Calculations on the (021) surface of Ca2Ni2Cu (Cmce) (no spin) with r²SCAN+rVV10 yield a surface energy of 1.1 J/m².

Calculations on scheelite-type samarium(III) arsenate with r2SCAN yield a largest principal value of the r2SCAN BTE lattice thermal conductivity tensor at 300 K of 9.90 W/(m K).